Calculated properties

1. sodium lithium hafnium oxide (Na$_{2}$Li$_{2}$HfO$_{4}$) [C2/m, monoclinic]: MACE-MPA-0 (machine-learned potential) incompressibility 66 GPa